First-principles data

MgCuSnGeO₆ (R3, no. 146) was studied in SevenNet-l3i5 (machine-learned potential), where its elastic modulus C11 equals 253.0 GPa, its elastic modulus C12 equals 145.2 GPa, its elastic modulus C13 equals 82.04 GPa, its elastic modulus C33 equals 214.2 GPa and its elastic modulus C44 equals -3.84 GPa.
YGaN2 (R-3m) was studied in MACE-MPA-0 (machine-learned potential), where its elastic modulus C11 equals 244.2 GPa, its elastic modulus C12 equals 135.4 GPa, its elastic modulus C13 equals 78.04 GPa, its elastic modulus C33 equals 275.2 GPa and its elastic modulus C44 equals 48.50 GPa.
Within SevenNet-l3i5 (machine-learned potential), the lead tin oxide Pb₃SnO (Pm-3m, no. 221) (lattice fixed to that of Ca₃SnO) is found to have an elastic modulus C11 of 39.73 GPa, an elastic modulus C12 of -29.25 GPa and an elastic modulus C44 of -1.47 GPa.
Within MACE-MPA-0 (machine-learned potential), the barium titanium niobium sulfide Ba₂TiNbS₆ (P-3m1, no. 164) is found to have an elastic modulus C11 of 85.68 GPa, an elastic modulus C12 of 36.04 GPa, an elastic modulus C13 of 28.84 GPa, an elastic modulus C33 of 119.2 GPa and an elastic modulus C44 of 0.32 GPa.
Within MACE-MPA-0 (machine-learned potential), the zirconium vanadium nitride Zr₂VN (P6₃/mmc, no. 194) is found to have an elastic modulus C11 of 98.21 GPa, an elastic modulus C12 of 223.7 GPa, an elastic modulus C13 of 71.73 GPa, an elastic modulus C33 of 204.4 GPa and an elastic modulus C44 of 12.85 GPa.
Within PBE, HfGeO₄ (P-4m2, no. 115) (remark: doubtful: the cell is unstable against strain in DFT) is found to have an elastic modulus C11 of 238.9 GPa, an elastic modulus C12 of 259.6 GPa, an elastic modulus C13 of 72.78 GPa, an elastic modulus C33 of 179.0 GPa and an elastic modulus C44 of -665.5 GPa.
RuNiIrAl₂ intermetallic (I4mm, no. 107) was studied in MACE-MPA-0 (machine-learned potential) (remark: doubtful: it relaxed to a cell whose proportions differ from the given one's by over 8%), where its elastic modulus C11 equals 129.2 GPa, its elastic modulus C12 equals 213.7 GPa, its elastic modulus C13 equals 199.9 GPa, its elastic modulus C33 equals 294.0 GPa and its elastic modulus C44 equals 130.6 GPa.
CsCl-type SiCo (Pm-3m) was studied in LDA (remark: doubtful: the cell is unstable against strain in DFT), where its elastic modulus C11 equals 227.7 GPa, its elastic modulus C12 equals 237.6 GPa and its elastic modulus C44 equals 77.22 GPa.
Within r2SCAN+D3(BJ), the molybdenum tin sulfide MoSnS₄ (P-6m2, no. 187) (remark: doubtful: the cell is unstable against strain in DFT) is found to have an elastic modulus C11 of 193.7 GPa, an elastic modulus C12 of 60.40 GPa, an elastic modulus C13 of 8.51 GPa, an elastic modulus C33 of 43.41 GPa and an elastic modulus C44 of -99.86 GPa.
the potassium lithium niobium oxide KLiNb₂O₆ (R3, no. 146) was studied in PBE (remark: doubtful), where its elastic modulus C11 equals 184.3 GPa, its elastic modulus C12 equals 74.41 GPa, its elastic modulus C13 equals 43.98 GPa, its elastic modulus C33 equals 171.8 GPa and its elastic modulus C44 equals -52.22 GPa.
MnGe3SSe3 (R3m) was studied in SevenNet-0 (machine-learned potential) (remark: doubtful: it relaxed to a cell whose proportions differ from the given one's by over 8%), where its elastic modulus C11 equals 46.08 GPa, its elastic modulus C12 equals 39.46 GPa, its elastic modulus C13 equals 24.07 GPa, its elastic modulus C33 equals 30.22 GPa and its elastic modulus C44 equals -57.06 GPa.
In experiments on In (I4/mmm), the C11 is 44.5 GPa (single crystal, 293 K), the C12 is 40 GPa (single crystal), the C13 is 41.5 GPa (body-centered tetragonal, single crystal, 298 K, adiabatic), the C33 is 45.1 GPa (tetragonal, single crystal) and the C44 is 6.55 GPa (single crystal, 293 K). Within PET-MAD-S 1.6 (machine-learned potential), In (I4/mmm) is found to have an elastic modulus C11 of 41.10 GPa, an elastic modulus C12 of 35.40 GPa, an elastic modulus C13 of 35.51 GPa, an elastic modulus C33 of 48.50 GPa and an elastic modulus C44 of 3.69 GPa.
Within PET-OMAD-S (machine-learned potential), WAsSe₄ (I4₁/a, no. 88) is found to have an elastic modulus C11 of 106.0 GPa, an elastic modulus C12 of 54.43 GPa, an elastic modulus C13 of 70.76 GPa, an elastic modulus C33 of 139.7 GPa and an elastic modulus C44 of 7.36 GPa.
the lithium bismuth oxide LiBiO₂ (P4mm, no. 99) was studied in r2SCAN+D4 (remark: doubtful: the cell is unstable against strain in DFT), where its elastic modulus C11 equals 119.1 GPa, its elastic modulus C12 equals 122.5 GPa, its elastic modulus C13 equals 15.79 GPa, its elastic modulus C33 equals 39.22 GPa and its elastic modulus C44 equals 9.50 GPa.
Within SevenNet-0 (machine-learned potential), the copper zinc tin oxide CuZnSn₂O₆ (R3, no. 146) is found to have an elastic modulus C11 of 224.5 GPa, an elastic modulus C12 of 150.8 GPa, an elastic modulus C13 of 99.60 GPa, an elastic modulus C33 of 180.0 GPa and an elastic modulus C44 of -19.69 GPa.
Within rev-vdW-DF2, the gallium nitride GaN (P6₃/mmc, no. 194) (remark: doubtful: the result may have an error that comes from the set-up or the analysis) is found to have an elastic modulus C11 of 336.1 GPa and an elastic modulus C12 of 215.6 GPa.